DFT results

Q: What does MACE-MPA-0 (machine-learned potential) give for tetragonal Sr2Ir2O5 (P4/mmm) (remark: without LO-TO splitting)?
A: The highest phonon wavenumber at q = 0 (without LO–TO splitting) is 757 1/cm.

Q: What does SevenNet-l3i5 (machine-learned potential) give for ThPdSn (F-43m) (on the lattice of ThNiSn) (remark: without LO-TO splitting)?
A: The highest phonon wavenumber at q = 0 (without LO–TO splitting) is 146 1/cm.

Task: estimate the MACE-MPA-0 (machine-learned potential) result for SrCaZr2O6 (I-42m) (remark: without LO-TO splitting).
Answer: highest phonon wavenumber at q = 0 (without LO–TO splitting) 772 1/cm

Task: estimate the PBE+D3(BJ) result for As2Sr2CaCu2O8 (I4/mmm) (remark: without LO-TO splitting).
Answer: highest phonon wavenumber at q = 0 (without LO–TO splitting) 725 1/cm